Simulation summary

- Zr2TiGeO8 (space group Pmmm): DFT-r2SCAN highest zone-center phonon frequency of the computed cell 864.9 cm^-1
- ordered In0.2Al0.4Ga0.4As (space group Imm2): DFT-HSE06 highest zone-center phonon frequency of the computed cell 360.8 cm^-1
- ordered TaZr0.75Ti0.25Si (space group C2/m): PET-OMat-S (machine-learned potential) highest zone-center phonon frequency of the computed cell 385.1 cm^-1, formation energy referenced to the I4/mmm phases of TaTiSi and TaZrSi 8.847 meV per atom
- magnesium metastannate (MgSnO3) (space group Amm2): DFT-HSE06 highest zone-center phonon frequency of the computed cell 776.6 cm^-1